At the DFT (r2SCAN) level, Na2AuSbS4 (I-42m) shows a ΔH_f of -0.56 eV atom⁻¹.
At the r2SCAN+rVV10 level, TlCr₂F₇ (C2/m) shows a ΔH_f of -2.89 eV atom⁻¹.
According to r2SCAN+rVV10, GeTe2 (Ibam) has a ΔH_f of 0.01 eV atom⁻¹.
According to DFT-PBE, LuAlB₂O₆ (C2/c) has a ΔH_f of -2.84 eV atom⁻¹.
According to r2SCAN+rVV10, MgHf5Te2 (I4/mcm) (no spin) has a ΔH_f of -0.28 eV atom⁻¹.
According to DFT-PBE, double perovskite Ba₂MnReO₆ has a ΔH_f of -2.19 eV atom⁻¹.
At the r2SCAN+rVV10 level, AgHgSBr (P4/mmm) shows a ΔH_f of -0.34 eV atom⁻¹.
According to r2SCANh, SrBe₃O₄ (P6₃22) has a ΔH_f of -3.00 eV atom⁻¹.
According to r2SCAN+rVV10, Ba₅PbP₂ (C2/c) has a ΔH_f of -1.06 eV atom⁻¹.
According to r2SCAN+D4, Ag₂S₃ (Cmcm) has a ΔH_f of -0.03 eV atom⁻¹.
At the DFT (r2SCAN) level, Li2AuCl (R-3m) shows a ΔH_f of -1.12 eV atom⁻¹.
At the DFT (r2SCAN) level, LiAgF₄ (Pmna) shows a ΔH_f of -1.85 eV atom⁻¹.
At the r2SCAN+U+rVV10 level, Cs2NiMnCl6 (P-3m1) shows a ΔH_f of -1.79 eV atom⁻¹.
According to r2SCAN+rVV10, Ag3TeBr (R3) has a ΔH_f of -0.20 eV atom⁻¹.
At the r2SCAN+rVV10 level, TlMoCl₄ (C2/c) shows a ΔH_f of -1.25 eV atom⁻¹.
At the r2SCAN+rVV10 level, LaTeBr (Pmmn) shows a ΔH_f of -1.97 eV atom⁻¹.